Calculations on an isolated P adatom on the bare MgO(100) surface with r2SCAN+rVV10 (remark: not checked against measurements) yield an atomic adsorption energy with respect to the isolated atom (negative means binding) of -1.298 eV.
With r2SCAN+rVV10, we obtain for the reaction (O)2SiH(NMe2)* + H2O → (O)2SiH(OH)* + HNMe2 (co-reactant's ligand exchange; following O-H* + SiH(NMe2)3 → O-SiH(NMe2)2* + HNMe2 and then O-H* + O-SiH(NMe2)2* → (O)2SiH(NMe2)* + HNMe2; the grafted Si is bonded to two O of the surface) on a-SiO2 (4.1 OH/nm²) (1.45 nm² supercell) (remark: one patch of a glass that a learned potential made) a d(Si–O) of the new bond in the product of 1.62 Å.
Calculations on La-substituted polar orthorhombic HfO2 with La on 6.25% of cation sites and 1.56% of the O sites vacant to compensate it (epitaxial constraint: polar phase (111), biaxial strain 0%, orientation of lowest energy for this phase, 1 SQS, Hf30La2O63) with PBEsol (remark: not checked against measurements) yield a relative energy (polar Pca2_1 film = 0) of 0.0 meV per formula unit.
Calculations on polar Pca2₁ HfO2 with cation-site fractions of 12.5% Al and 6.25% W (fully relaxed at zero stress, one Hf26Al4W2O64 special quasirandom structure, uniform switching path that exchanges the polar and spacer layers) with PBEsol (remark: the same calculation in r2SCAN+rVV10 missed its lab check; real films switch at far lower fields) yield an intrinsic coercive field from the maximum slope of the switching path, forward of 6.3 MV/cm and an E_c,int from the path's maximum slope, backward direction of 12.1 MV/cm.